Computed values

| Compound | Space group | System | Method | Remark | DOS within ~0.4 eV of E_F [states/eV per atom] |
|---|---|---|---|---|---|
| Ti₄GaC₂Bi | No. 187 | neutral vacant Bi site (Va_Bi), 32-atom cell | LDA | - | 0.497 |
| W₂GeSi₃ | No. 38 | neutral Ge-on-Si antisite (Ge_Si) (next to 3 Ge, 2 Si and 5 W), 36-atom cell | PBEsol | - | 0.177 |
| Ge₇C | No. 215 | B atom occupying a C lattice site (B_C), 1 in 4 | GFN1-xTB (tight binding) | - | 0.155 |
| MoAs | No. 194 | Sb atom occupying a Mo lattice site (Sb_Mo) (site 2 of 2), 1 in 16 | PBEsol | - | 0.491 |
| GaAlNAs | No. 160 | - | PBE | - | 0.154 |
| Si₄GeSn₃ | No. 8 | - | LDA | - | 0.067 |
| Pd | - | - | PBEsol | doubtful | 1.586 |
| Hf₂CN | No. 166 | neutral N-on-C antisite (N_C), 28-atom cell | r2SCAN | - | 0.222 |